First-principles data

With LDA, we obtain for orthorhombic CrMnTe2 (Pnnm, No. 58) (biaxially strained by +0.75% in the (001) plane) an average DOS within approximately ±0.2 eV of the Fermi level of 0.796 states/eV per atom, a maximum local spin moment of 2.936 μB, a total energy per atom referenced to zero strain of 0.560 meV atom⁻¹ and a mean in-plane stress σ∥ (positive = tensile) of 0.824 GPa.